First-principles data

| formula | system | theory | remark | result |
|---|---|---|---|---|
| c-Si | Se on a lattice site neighboring S on a lattice site (Se_Si–S_Si), lowest-energy configuration for each charge state | DFT-HSE06 | - | formation energy change ΔE_form of the defect in charge state 0 for a -1.5% hydrostatic change in cell volume 26 meV; formation energy change ΔE_form of the defect in charge state 0 for a +1.5% hydrostatic change in cell volume -30 meV; formation energy shift for q = 0 under -2% in-plane biaxial strain on (001), energetically preferred orientation -78 meV; change in defect formation energy at -1% strain under uniaxial stress along [110] for charge state 0, most favorable orientation -36 meV; change in defect formation energy at +1% strain under uniaxial stress along [110] for charge state 0, most favorable orientation -38 meV |
| gas-phase dissociative ionization e⁻ + ScPhCl2 → ScCl2⁺ + Ph + 2 e⁻ | - | PBE0-D3(BJ)//ωB97X-D3(BJ) | not checked against measurements | thermodynamic energy threshold E_thr at 0 K 10.46 eV |